First-principles data

B3LYP-D4/C-PCM with no outer waters predicts that aqueous-phase [MoCl6]− (octahedral, doublet) has a shortest Mo–Cl bond length of 2.345 Å and a longest Mo–Cl bond length of 2.366 Å.
B3LYP-D4/C-PCM with no outer waters predicts that aqueous-phase [MoCl5(H2O)]− (octahedral, triplet) has a shortest Mo–Cl bond length of 2.380 Å, a longest Mo–Cl bond length of 2.386 Å and a Mo–OH₂ distance of 2.229 Å.
B3LYP-D4/C-PCM with no outer waters gives aqueous [MoOCl2(OH)(H2O)2] (distorted octahedral, doublet) a shortest Mo–Cl bond length of 2.358 Å, a longest Mo–Cl bond length of 2.420 Å, a length of the terminal Mo–oxo bond of 1.672 Å, a length of the Mo–O(H) bond of 1.931 Å, a shortest Mo–Ow bond distance of 2.172 Å and a maximum Mo–O(water) bond length of 2.379 Å.
B3LYP-D4/C-PCM with no outer waters gives aqueous-phase [MoCl3(OH)(H2O)2]− (octahedral, quartet) a shortest Mo–Cl bond length of 2.447 Å, a longest Mo–Cl bond length of 2.474 Å, a length of the Mo–O(H) bond of 2.030 Å, a shortest Mo–Ow bond distance of 2.241 Å and a maximum Mo–O(water) bond length of 2.268 Å.
B3LYP-D4/C-PCM with no outer waters gives aqueous [MoCl2(OH)2(H2O)2]⁻ (octahedral, quartet) a shortest Mo–Cl bond length of 2.459 Å, a longest Mo–Cl bond length of 2.517 Å, a shortest bond distance r(Mo–OH) of 2.045 Å, a longest Mo–O(hydroxide) bond length of 2.054 Å, a shortest Mo–Ow bond distance of 2.242 Å and a maximum Mo–O(water) bond length of 2.272 Å.
B3LYP-D4/C-PCM with no outer waters predicts that aqueous [MoCl4(H2O)2]⁻ (octahedral, quartet) has a shortest Mo–Cl bond length of 2.431 Å, a longest Mo–Cl bond length of 2.463 Å and a Mo–OH₂ distance of 2.231 Å.